First-principles data

[PBE+D3(BJ)] rhombohedral In3Te4 (indium telluride) (R-3m), sheet, 1 monolayer: density of states within about 0.2 eV of the Fermi level = 0.196 states/eV per atom
[DFT (PBEsol)] orthorhombic Pt2GeSi(100) surface (Pmn21), 5.4 Å slab: density of states within about 0.2 eV of the Fermi level = 0.438 states/eV per atom
[DFT (PBEsol)] monoclinic TaSnTe4 (tantalum tin telluride) (P2/m), sheet, 2-layer slab: density of states within about 0.2 eV of the Fermi level = 0.351 states/eV per atom
[DFT (PBEsol)] rhombohedral CoAgSi4 (cobalt silver silicide) (R-3m), (11-20) slab, 5.7 Å slab: density of states within about 0.2 eV of the Fermi level = 0.443 states/eV per atom
[DFT (PBEsol)] orthorhombic AuCuSn8 intermetallic (C222), (010) slab, 17.4 Å slab (remark: doubtful): density of states within about 0.2 eV of the Fermi level = 0.495 states/eV per atom
[DFT-LDA] 1T-TiSe2 (P-3m1), sheet, 1 layer: density of states within about 0.2 eV of the Fermi level = 0.339 states/eV per atom
[DFT (PBE)] hcp zinc(0001) surface, 9.8 Å slab: density of states within about 0.2 eV of the Fermi level = 0.212 states/eV per atom
[DFT (PBE)] monoclinic AgCuS2 (silver copper sulfide) (P21/c), (010) slab, 9.3 Å slab: density of states within about 0.2 eV of the Fermi level = 0.664 states/eV per atom
[DFT (PBE)] orthorhombic Nb2TiCN2 (Imm2): density of states within about 0.2 eV of the Fermi level = 0.343 states/eV per atom
[RPBE] RhBi, (10-10) film, about 7 Å thick (remark: doubtful): density of states within about 0.2 eV of the Fermi level = 0.857 states/eV per atom
[DFT-LDA] orthorhombic ZrTi2N3 (zirconium titanium nitride) (Immm), (010) slab, 4.4 Å slab: density of states within about 0.2 eV of the Fermi level = 0.520 states/eV per atom
[DFT (PBEsol)] MoP (P-6m2), (11-20) surface, 4.8 Å film: density of states within about 0.2 eV of the Fermi level = 0.406 states/eV per atom
[DFT (PBEsol)] VW2 intermetallic, (001) film, t_film ≈ 13 Å, surface ∥ parent {110}_cubic: density of states within about 0.2 eV of the Fermi level = 0.695 states/eV per atom
[LDA (VWN)] alpha-tantalum metal: density of states within about 0.2 eV of the Fermi level = 1.321 states/eV per atom, mean Fermi velocity = 6.128 10⁵ m/s
[DFT (PBE)] SrCdAlSi2 (P3m1), (11-20) surface, 6.5 Å film: density of states within about 0.2 eV of the Fermi level = 0.416 states/eV per atom
[PBEsol+SOC] hexagonal niobium phosphide (NbP) (P-6m2), (11-20) slab, 8.2 Å slab: density of states within about 0.2 eV of the Fermi level = 0.540 states/eV per atom